First-principles data

formula & space group & case & functional & remark & result & measured \\
\hline
rhombohedral SrGa2B2O7 & R32 & Al_B, 1 of 8 replaced & DD-r²SCANH & - & calculated largest spacing between adjacent energy levels near the Fermi level 7.870 eV; calculated gap between the highest occupied and lowest unoccupied levels 7.870 eV & - \\
Pb5Sn3SeTe7 & R3m & Sb substituting for Te (site 5 of 7), 14.3% Sb & r2SCAN meta-GGA & - & calculated largest spacing between adjacent energy levels near the Fermi level 0.263 eV; calculated gap between the highest occupied and lowest unoccupied levels 0.000 eV & - \\
tetragonal LaCu2BiO2Se2 & P4mm & - & HSE06 hybrid DFT & - & calculated largest spacing between adjacent energy levels near the Fermi level 1.022 eV; calculated gap between the highest occupied and lowest unoccupied levels 1.022 eV & - \\
spinel CdIn2O4 & Fd-3m & Ga substituting for In, 25% Ga & LDA (VWN) & - & calculated largest spacing between adjacent energy levels near the Fermi level 1.008 eV; calculated gap between the highest occupied and lowest unoccupied levels 1.008 eV & - \\
rhombohedral Ti2Pt2GeSi & R3m & Pt_Si^0 (site 1 of 2), 48 atoms/cell & HSE06 hybrid DFT & - & calculated largest spacing between adjacent energy levels near the Fermi level 0.862 eV; calculated gap between the highest occupied and lowest unoccupied levels 0.000 eV & - \\
Bi2Sb4S4Te5 & - & sheet & HSE06 hybrid DFT & - & calculated largest spacing between adjacent energy levels near the Fermi level 0.958 eV; calculated gap between the highest occupied and lowest unoccupied levels 0.958 eV & - \\
orthorhombic Zn5Se4Te & Imm2 & - & DFT-LDA & - & calculated largest spacing between adjacent energy levels near the Fermi level 0.700 eV; calculated gap between the highest occupied and lowest unoccupied levels 0.700 eV & - \\
triclinic BeCd3Zn2Te6 & P1 & - & DFT (PBEsol) & - & calculated largest spacing between adjacent energy levels near the Fermi level 1.079 eV; calculated gap between the highest occupied and lowest unoccupied levels 1.079 eV & - \\
monoclinic InAl2BP4 & Pm & V_P^0 (site 4 of 4), 32 atoms/cell & r²SCAN+SOC & - & calculated largest spacing between adjacent energy levels near the Fermi level 0.574 eV; calculated gap between the highest occupied and lowest unoccupied levels 0.000 eV & - \\
tetragonal CsReF8 & P4/nmm & Rb_Cs, 1 of 4 replaced & RS-DDH & - & calculated largest spacing between adjacent energy levels near the Fermi level 6.393 eV; calculated gap between the highest occupied and lowest unoccupied levels 6.393 eV & - \\
monoclinic Na3Tl2Br5 & C2/m & V_Br^0 (6-fold site), 30 atoms/cell & r²SCANh & - & calculated largest spacing between adjacent energy levels near the Fermi level 2.621 eV; calculated gap between the highest occupied and lowest unoccupied levels 0.736 eV; net magnetic moment of the simulation cell (spin only) 1 μB; maximum site-projected spin moment 0.132 μB & - \\
tetragonal Y2CdSe4 & I41/amd & Bi_Se, 1 of 16 replaced & PBE0 & doubtful & calculated largest spacing between adjacent energy levels near the Fermi level 0.706 eV; net magnetic moment of the simulation cell (spin only) 3 μB; maximum site-projected spin moment 0.706 μB & - \\
YSc6InN8 & P4/mmm & neutral Sc vacancy (site 3 of 3), 32-atom cell & CAM-B3LYP & doubtful: the moment doesn't fit the electron count, so bands are partly filled on this k-mesh & calculated largest spacing between adjacent energy levels near the Fermi level 1.554 eV; calculated gap between the highest occupied and lowest unoccupied levels 0.000 eV; net magnetic moment of the simulation cell (spin only) 1.25 μB; maximum site-projected spin moment 0.190 μB & - \\
AlN & Fm-3m & As substituting for N, 1 in 27 & rMGGAC & - & calculated largest spacing between adjacent energy levels near the Fermi level 4.407 eV; calculated gap between the highest occupied and lowest unoccupied levels 4.407 eV & undoped AlN (phase not stated): band gap = 6.2 eV (298 K, second group's measurement, ±0.1 eV, optical absorption) \\
Ag3AsS4 & Pmn21 & - & HSE06 hybrid DFT & doubtful & calculated largest spacing between adjacent energy levels near the Fermi level 1.603 eV & - \\
rhombohedral Ga7P3As4 & R3 & Se_As (site 2 of 2), 1 of 8 replaced & HSE06 hybrid DFT & - & calculated largest spacing between adjacent energy levels near the Fermi level 1.726 eV; calculated gap between the highest occupied and lowest unoccupied levels 0.000 eV & - \\